{"formula": "Cs₂Cd₃Te₄", "sg": "Ibam", "case": "(011) slab", "xc": "r2SCAN+rVV10", "surface energy per unit area [J/m2]": 0.35}
{"formula": "orthorhombic zinc germanium nitride", "sg": "Pna2₁", "case": "(010) slab", "xc": "r2SCAN", "surface energy per unit area [J/m2]": 1.87}
{"formula": "LiCa₂Y₂AsS₄", "sg": "C2/m", "case": "(312̄) slab", "xc": "r2SCAN+rVV10", "surface energy per unit area [J/m2]": 0.64}
{"formula": "TiTaO₄", "sg": "Cmmm", "case": "(010) slab", "xc": "r2SCAN", "surface energy per unit area [J/m2]": 0.61}
{"formula": "Cs₄Cd₂GeSiTe₈", "sg": "P4̄2m", "case": "(201) slab", "xc": "r2SCAN+rVV10", "surface energy per unit area [J/m2]": 0.34}
{"formula": "ZrSn2Se4", "sg": "Pbam", "case": "(100) surface", "xc": "r2SCAN+rVV10", "surface energy per unit area [J/m2]": 0.21}
{"formula": "RbPrCdS3", "sg": "Cmcm", "case": "(010) surface", "xc": "r2SCAN+rVV10", "surface energy per unit area [J/m2]": 0.32}
{"formula": "Y2O3", "sg": "R-3c", "case": "(10-14) surface", "xc": "r2SCAN", "surface energy per unit area [J/m2]": 1.44, "observed": "Y2O3 (cubic, Ia-3): mean surface energy = 1.66 J/m² (surface enthalpy)"}
{"formula": "Sm₂RhAg", "sg": "Fm3̄m", "case": "(110) slab", "xc": "r2SCAN", "surface energy per unit area [J/m2]": 0.96}
{"formula": "δ′-LiAl₃", "case": "(110) slab", "xc": "r2SCAN", "surface energy per unit area [J/m2]": 0.94}
{"formula": "La7Pt3", "sg": "P63mc", "case": "(10-12) surface", "xc": "r2SCAN", "surface energy per unit area [J/m2]": 0.86}
{"formula": "nitrogen trifluoride", "sg": "R3m", "case": "(022̄1) slab", "xc": "r2SCAN+rVV10", "surface energy per unit area [J/m2]": 0.08}
{"formula": "BaCu₂Ga₂", "sg": "I4/mmm", "case": "(105) slab", "xc": "r2SCAN", "surface energy per unit area [J/m2]": 0.75}
{"formula": "BeGeP2", "sg": "I-42d", "case": "(112) surface", "xc": "r2SCAN", "remark": "may be polar", "surface energy per unit area [J/m2]": 1.33}
{"formula": "NaGeNbO₅", "sg": "P2₁/c", "case": "(100) slab", "xc": "r2SCAN+rVV10", "surface energy per unit area [J/m2]": 1.07}
{"formula": "HfZrCu", "sg": "C2/m", "case": "(201̄) slab", "xc": "r2SCAN", "surface energy per unit area [J/m2]": 1.84}
{"formula": "KV₄O₁₀F", "sg": "Cm", "case": "(110) slab", "xc": "r2SCAN", "surface energy per unit area [J/m2]": 0.24}
{"formula": "TiPdSn", "sg": "P6₃mc", "case": "(112̄0) slab", "xc": "r2SCAN", "surface energy per unit area [J/m2]": 1.72}
{"formula": "InGa3S4", "sg": "Pnma", "case": "(101) surface", "xc": "r2SCAN+rVV10", "surface energy per unit area [J/m2]": 0.50}
{"formula": "Sc7Sb9S24", "sg": "P1", "case": "(001) surface", "xc": "r2SCAN", "remark": "may be polar", "surface energy per unit area [J/m2]": 0.36}
{"formula": "LiScO2", "sg": "Pnma", "case": "(102) surface", "xc": "r2SCAN+rVV10", "surface energy per unit area [J/m2]": 1.37}
{"formula": "NaLaCo₄P₄", "sg": "P4/mmm", "case": "(001) slab", "xc": "r2SCAN", "surface energy per unit area [J/m2]": 0.55}
{"formula": "Au3Ge5P6", "sg": "I-43m", "case": "(110) surface", "xc": "r2SCAN+rVV10", "surface energy per unit area [J/m2]": 0.98}
{"formula": "D03 TaW₃", "case": "(110) slab", "xc": "r2SCAN", "surface energy per unit area [J/m2]": 3.38}
{"formula": "CsBr₂Cl₅", "sg": "P1̄", "case": "(011̄) slab", "xc": "r2SCAN+rVV10", "surface energy per unit area [J/m2]": 0.16}
{"formula": "BeZnSn2As4", "sg": "I-4", "case": "(101) surface", "xc": "r2SCAN", "remark": "may be polar", "surface energy per unit area [J/m2]": 0.84}
{"formula": "Rb₂CdGeTe₄", "sg": "I4̄2m", "case": "(110) slab", "xc": "r2SCAN+rVV10", "surface energy per unit area [J/m2]": 0.30}
{"formula": "LaNdAl₂O₆", "sg": "R32", "case": "(011̄8) slab", "xc": "r2SCAN", "surface energy per unit area [J/m2]": 1.64}
{"formula": "Ca₄Pd₃Ag", "sg": "Im3̄m", "case": "(110) slab", "xc": "r2SCAN", "surface energy per unit area [J/m2]": 0.73}
{"formula": "GeSiC₂", "sg": "P3m1", "case": "(101̄0) slab", "xc": "r2SCAN", "surface energy per unit area [J/m2]": 2.29}
{"formula": "KAuH₃", "sg": "P4/mbm", "case": "(201) slab", "xc": "r2SCAN+rVV10", "surface energy per unit area [J/m2]": 0.36}
{"formula": "C6Cl6", "sg": "P21/c", "case": "(101) surface", "xc": "r2SCAN+rVV10", "surface energy per unit area [J/m2]": 0.11}